Computed values

Calculations on K2PtI3Br (Amm2) with PET-OMat-S (machine-learned potential) (remark: without LO-TO splitting) yield a highest-frequency Γ mode without LO–TO splitting of 197 cm^-1.